nickeline (nickel monoarsenide), -1% equibiaxial strain in (0001) by r²SCAN (remark: doubtful) => average band velocity magnitude at EF 6.105 10⁵ m/s